Within r2SCAN meta-GGA, the (0001) surface of Li3SrMnN3 [R-3] (ending in 3 Li over 3 N, from the bulk band edges) is found to have an ionization energy of 2.47 eV.

Within HSE06 hybrid DFT, La on Hf's site next to interstitial Li in monoclinic HfO2 [P21/c] (remark: some electrons of La_Hf–Li_i(-2) may be the host's own) is found to have a net spin moment (charge -2) of 0 μB.

Within HSE06 on a learned potential's paths, Al migration by the interstitial mechanism in GaAl3P4 [P-43m] (charge: 3, path: the easiest) is found to have a migration barrier of 1.38 eV.

Within r2SCAN on a learned potential's paths, Al migration by the interstitial mechanism in InAl3P4 [P-43m] (charge: 3, path: the easiest) is found to have a migration barrier of 1.74 eV.

A native O interstitial in rhombohedral BaMg<sub>3</sub>C<sub>4</sub>O<sub>12</sub> [R32, No. 155] (at the allowed chemical potentials that minimize its formation energy) was studied in r2SCAN with HSE06 band edges (remark: further charges may be stable), where its formation energy with Fermi level at valence band top (charge 0) equals 3.17 eV, its formation energy with Fermi level at valence band top (charge -1) equals 5.71 eV and its formation energy with Fermi level at valence band top (charge -2) equals 8.76 eV.

Within HSE06 hybrid DFT, monoclinic Y<sub>15</sub>GdO<sub>24</sub>(21-1) surface [C2, No. 5] (outermost layer 3 O, subsurface 3 O, 3 O, 3 O and GdY<sub>5</sub>, from the bulk band edges) is found to have an electron affinity of 1.23 eV.

A P-for-Si substitution in trigonal Ga<sub>3</sub>Sr<sub>3</sub>SbSi<sub>2</sub>O<sub>14</sub> [P321, No. 150] (at the allowed chemical potentials that minimize its formation energy) was studied in r2SCAN with HSE06 band edges (remark: further charges may be stable), where its formation energy with Fermi level at valence band top (charge +1) equals -3.16 eV.

monoclinic K<sub>4</sub>(H<sub>6</sub>TeO<sub>6</sub>)(P<sub>4</sub>O<sub>12</sub>)·2H<sub>2</sub>O(11-1) surface [C2/c, No. 15] (outermost layer H (out of HOP), subsurface O (out of KH<sub>2</sub>O), O (out of TeO<sub>2</sub>), KH<sub>2</sub> (out of KH<sub>2</sub>O), 2 O (out of HO<sub>3</sub>), OP (out of HOP), half a plane of H, H, K (out of KHO) and O, from the bulk band edges) was studied in r2SCAN meta-GGA, where its ionization energy equals 7.24 eV.

monoclinic MnNaF<sub>4</sub>(001) surface [P2<sub>1</sub>/c, No. 14] (outermost layer F, subsurface F and NaMn, from the bulk band edges) was studied in HSE06 hybrid DFT, where its electron affinity equals 4.34 eV.

An O monovacancy in hexagonal Ba<sub>3</sub>BO<sub>3</sub>P [P6<sub>3</sub>/mmc, No. 194] was studied in r2SCAN with HSE06 band edges (remark: further charges may be stable), where its zero phonon line (electron capture at charge +1) equals 1.42 eV, its relaxation energy (electron capture at charge +1) equals 0.78 eV, its mean phonon energy (electron capture at charge +1) equals 71 meV, its lower bound on the Huang Rhys factor (electron capture at charge +1) equals 10.9, its classical barrier to nonradiative capture (electron capture at charge +1) equals 0.13 eV and its emission peak if radiative (electron capture at charge +1) equals 0.65 eV.

An Y monovacancy in monoclinic RhYLa<sub>2</sub>O<sub>6</sub> [P2<sub>1</sub>/c, No. 14] was studied in DD-RSH-CAM, where its transition level above valence band (-2/-3) equals 1.48 eV and its transition level below conduction band (-2/-3) equals 3.46 eV.

A Ti-for-Al substitution in B3 AlSb was studied in r2SCAN+rVV10 with HSE06 band edges, where its unpaired electrons (charge +1) equals 0.00, its unpaired electrons (charge 0) equals 1 and its unpaired electrons (charge -1) equals 2.

Within r2SCAN+rVV10 with HSE06 band edges, a C-for-As substitution in tetragonal Ga<sub>2</sub>CuAsTe<sub>2</sub> [I-4m2, No. 119] is found to have a transition level above valence band (0/-1) of 0.03 eV and a transition level below conduction band (0/-1) of 0.91 eV.

Within r2SCAN with HSE06 band edges, an Ag monovacancy in trigonal ScAgS<sub>2</sub> [P-3m1, No. 164] (at the allowed chemical potentials that minimize its formation energy) is found to have a formation energy with Fermi level at valence band top (charge 0) of 0.74 eV and a formation energy with Fermi level at valence band top (charge -1) of 0.75 eV.

Within r2SCAN with HSE06 band edges, H at an interstitial site in monoclinic CuLaTeS [P2<sub>1</sub>/c, No. 14] is found to have a unpaired electrons (charge +1) of 0.00, a unpaired electrons (charge 0) of 1 and a unpaired electrons (charge -1) of 0.00.

A neutral Ti monovacancy in tetragonal ordered Ba<sub>0.25</sub>Sr<sub>0.75</sub>TiO<sub>3</sub> [P4/mmm, No. 123] (Wyck. 2h, x/a = 0.5, y/b = 0.5, z/c = 0.13, Ti-rich chemical potentials) was studied in r2SCAN meta-GGA, where its formation energy equals 13.58 eV.